First-principles data

When Cu diffusion by exchange with a vacancy in Mo3Al [Pm-3n, no. 223] (on the Mo sublattice, in a pair with one Mo vacancy) is calculated with PBEsol on r2SCAN geometries (remark: the same calculation in r2SCAN missed its lab check; an upper bound), the Q at fixed vacancy concentration is 2.41 eV.
When Fe migration by the vacancy mechanism in ScAl [Pm-3m] (on Al's site, paired with a vacancy of Al) is calculated with r2SCAN meta-GGA (remark: this method missed its lab check; the whole cell distorts, so it may depend on the cell's size; an upper bound), the Q at fixed vacancy concentration is 2.80 eV.
When Co diffusion by exchange with a vacancy in Ni2Al3 [P-3m1, no. 164] (on the Al sublattice, in a pair with one Al vacancy) is calculated with r2SCAN meta-GGA (remark: this method missed its lab check; an upper bound), the Q at fixed vacancy concentration is 1.02 eV.